Simulation summary

BaScAuTe3 (space group Cmcm), -2.4% biaxial strain in the (001) plane by HSE06 → calculated band gap 0.9 eV